Calculated properties

KYPo₂ (P6₃/mmc) by DFT-HSE06 → calculated energy gap 1.76 eV
zinc-blende magnesium selenide (F4̄3m), +2.4% isotropic strain within the (001) plane by HSE12 → calculated energy gap 3.78 eV; vs observed: unstrained MgSe (zinc blende, F-43m): band gap 4.05 eV (300 K)